First-principles data

2H-AlN, Ca_Al–Ca_Al, charge +1, spin 3/2, about C1 symmetry, nucleus: Al with 4 N at 1.86 to 1.90 Å, 3.92 Å from the atom with the most spin
functional: PBEsol on HSE06 geometries
remark: the ground state is unsure
²⁷Al quadrupolar coupling constant: 5.08 MHz
net spin within the atom's Voronoi cell: -0.002 electrons